Calculated properties

- Zn$_{4}$AlPS$_{4}$ in Imm2: r2SCAN density 3.77 g/cm³, energy above competing phases 1 meV/atom, cohesive energy 3.40 eV/atom
- TiOCl in Pmmn: r2SCAN density 3.12 g/cm³, energy above competing phases -15 meV/atom, cohesive energy 5.57 eV/atom [measured: density = 3.14 g/cm³ (orthorhombic)]